ωB97M-V//ωB97X-D3(BJ) gives gaseous GaOI (name: iodooxogallium) (remark: not checked against measurements; probably a little low, as the bonds to iodine come out too short) a vertical electron affinity of 0.86 eV and an anion vertical detachment energy of 2.97 eV. ωB97M-V//ωB97X-D3(BJ) gives gaseous HfF4(OH2) (name: aquatetrafluorohafnium) (remark: not checked against measurements) a vertical electron affinity of 0.05 eV, an adiabatic electron affinity (the anion is in loosely held pieces) of 0.09 eV and an anion vertical detachment energy (the anion is in loosely held pieces) of 2.59 eV. B2GP-PLYP-D3(BJ)//ωB97X-D3(BJ) predicts that gaseous CoI(CO) (name: carbonyliodocobalt) (remark: not checked against measurements; probably a little low, as the bonds to iodine come out too short) has a vertical electron affinity of 0.92 eV and an anion vertical detachment energy of 1.54 eV. B2GP-PLYP-D3(BJ)//ωB97X-D3(BJ) gives gaseous IrI(CO) (name: carbonyliodoiridium) (remark: not checked against measurements; a ground state's spin is unsure; probably a little low, as the bonds to iodine come out too short) a vertical electron affinity of 3.31 eV. B2GP-PLYP-D3(BJ)//ωB97X-D3(BJ) predicts that gaseous ReO2 (name: rhenium dioxide) (remark: not checked against measurements) has a vertical electron affinity of 2.40 eV, an adiabatic electron affinity of 2.44 eV and an anion vertical detachment energy of 2.46 eV. CCSD(T)//ωB97X-D3(BJ) predicts that gaseous RuS2 (name: ruthenium disulfide) (remark: not checked against measurements; a ground state's spin is unsure) has a vertical electron affinity of 2.23 eV, an adiabatic electron affinity of 2.46 eV and an anion vertical detachment energy of 2.79 eV. B2GP-PLYP-D3(BJ)//ωB97X-D3(BJ) gives gaseous CFClBrI (name: bromochlorofluoroiodomethane) (remark: not checked against measurements) a vertical electron affinity of 0.58 eV, an adiabatic electron affinity of 1.63 eV and an anion vertical detachment energy of 2.66 eV. ωB97M-V//ωB97X-D3(BJ) gives gaseous Ta(NtBu)H2 (name: (tert-butylimido)dihydridotantalum) (remark: not checked against measurements; spin-contaminated) a vertical electron affinity of 0.63 eV. B2GP-PLYP-D3(BJ)//ωB97X-D3(BJ) gives gaseous SnFI3 (name: fluorotriiodotin) (remark: not checked against measurements; probably a little low, as the bonds to iodine come out too short) a vertical electron affinity of 1.66 eV and an anion vertical detachment energy of 3.17 eV. PBE0-D3(BJ)//ωB97X-D3(BJ) predicts that gaseous Mo(CO)2(NO) (name: dicarbonyl(nitrosyl)molybdenum) (remark: not checked against measurements; lacks the spin-orbit correction) has a vertical electron affinity of 1.35 eV. PBE0-D3(BJ)//ωB97X-D3(BJ) gives gaseous CHI (name: iodomethylene) (remark: not checked against measurements; a ground state's spin is unsure) a vertical electron affinity of 1.60 eV and an adiabatic electron affinity of 1.84 eV. r²SCAN-D4//ωB97X-D3(BJ) predicts that gaseous HfBr (name: hafnium monobromide) (remark: not checked against measurements) has a vertical electron affinity of 0.72 eV, an adiabatic electron affinity of 0.79 eV and an anion vertical detachment energy of 0.92 eV. B2GP-PLYP-D3(BJ)//ωB97X-D3(BJ) predicts that gaseous Zr(NMe2)(OH) (name: (dimethylamido)(hydroxo)zirconium) (remark: not checked against measurements; a ground state's spin is unsure; spin-contaminated) has a vertical electron affinity of 0.27 eV and an adiabatic electron affinity of 0.48 eV. ωB97M-V//ωB97X-D3(BJ) gives gaseous RhO2 (name: rhodium dioxide) (remark: not checked against measurements) a vertical electron affinity of 2.65 eV and an adiabatic electron affinity of 2.73 eV. CCSD(T)//ωB97X-D3(BJ) predicts that gaseous Nb(SH) (name: (sulfanyl)niobium) (remark: not checked against measurements; spin-contaminated) has a vertical electron affinity of 1.03 eV. CCSD(T)//ωB97X-D3(BJ) predicts that gaseous PtI2 (name: platinum diiodide) (remark: not checked against measurements; probably a little low, as the bonds to iodine come out too short) has a vertical electron affinity of 3.46 eV and an anion vertical detachment energy of 3.66 eV. B2GP-PLYP-D3(BJ)//ωB97X-D3(BJ) gives gaseous IrF2 (name: iridium difluoride) (remark: not checked against measurements; includes a large, rough spin-orbit shift) a vertical electron affinity of 2.66 eV and an anion vertical detachment energy of 2.81 eV. ωB97M-V//ωB97X-D3(BJ) gives gaseous W(CO)2 (name: dicarbonyltungsten) (remark: not checked against measurements; spin-contaminated) a vertical electron affinity of 1.52 eV, an adiabatic electron affinity of 1.56 eV and an anion vertical detachment energy of 1.60 eV. ωB97M-V//ωB97X-D3(BJ) predicts that gaseous TaI4 (name: tantalum tetraiodide) (remark: not checked against measurements; probably a little low, as the bonds to iodine come out too short) has a vertical electron affinity of 2.30 eV and an anion vertical detachment energy of 2.69 eV. PBE0-D3(BJ)//ωB97X-D3(BJ) gives gaseous SnMe2I (name: iododimethyltin) (remark: not checked against measurements; probably a little low, as the bonds to iodine come out too short) a vertical electron affinity of 1.60 eV and an anion vertical detachment energy of 2.70 eV. B2GP-PLYP-D3(BJ)//ωB97X-D3(BJ) predicts that gaseous WO (name: tungsten monoxide) (remark: not checked against measurements; includes a large, rough spin-orbit shift; a ground state's spin is unsure) has a vertical electron affinity of 0.74 eV and an adiabatic electron affinity of 0.84 eV. B2GP-PLYP-D3(BJ)//ωB97X-D3(BJ) gives gaseous NiF(dmamp) (name: (1-dimethylamino-2-methyl-2-propoxo)fluoronickel) (remark: not checked against measurements; the double hybrid and the other functionals disagree; spin-contaminated; an electronic state is unsure) a vertical electron affinity of -0.36 eV. CCSD(T)//ωB97X-D3(BJ) gives gaseous HCS (name: thioformyl radical) (remark: not checked against measurements; spin-contaminated) a vertical electron affinity of 0.21 eV. PBE0-D3(BJ)//ωB97X-D3(BJ) predicts that gaseous Cr(CO)3 (name: tricarbonylchromium) (remark: not checked against measurements; a ground state's spin is unsure) has a vertical electron affinity of 1.24 eV, an adiabatic electron affinity of 1.39 eV and an anion vertical detachment energy of 1.49 eV.